Q: What does PBE give for Cd₄TeS₃ (P-43m, #215)?
A: The electron effective mass is 0.10 m_e.